{"formula": "R-3m NaRhO2(0001) on 4H SiC(0001)A", "xc": "r2SCAN+rVV10", "ideal work of separation (W_sep) [J m⁻²]": 0.99, "minimum distance across the interface d_min [Å]": 2.55, "potential step due to the interface dipole [eV]": -3.22}
{"formula": "tetragonal Pb2ZrTiO6(100) [perovskite (110)]/tetragonal ZnCN2(100) interface", "xc": "r2SCAN+rVV10", "ideal work of separation (W_sep) [J m⁻²]": 0.66, "potential step due to the interface dipole [eV]": -1.20}
{"formula": "Cmce KO(111) on P3221 SiO2(10-10)", "xc": "r2SCAN+rVV10", "ideal work of separation (W_sep) [J m⁻²]": 0.16, "minimum distance across the interface d_min [Å]": 2.91, "potential step due to the interface dipole [eV]": -0.20}
{"formula": "SiO2(100) [I-42d]/rhombohedral RhF3(10-14) interface", "xc": "r2SCAN+rVV10", "ideal work of separation (W_sep) [J m⁻²]": 2.08}
{"formula": "Pm-3m TiTc(100) on I41md TaAs(001)", "xc": "r2SCAN+rVV10", "ideal work of separation (W_sep) [J m⁻²]": 3.37, "contact potential [eV]": -0.11}
{"formula": "tetragonal TaP(001)/triclinic HfZrO4(001) [baddeleyite (001)] interface", "xc": "r2SCAN+rVV10", "remark": "this method failed a lab check: work of separation", "ideal work of separation (W_sep) [J m⁻²]": 1.40}
{"formula": "hexagonal LiPd(10-10)/orthorhombic Sb2Se3(100) interface", "xc": "r2SCAN+rVV10", "remark": "this method failed a lab check: work of separation", "ideal work of separation (W_sep) [J m⁻²]": 1.58}
{"formula": "I41md TaP(001) on Fm-3m ScN(100)", "xc": "r2SCAN+rVV10", "remark": "this method failed a lab check: work of separation", "ideal work of separation (W_sep) [J m⁻²]": 2.95}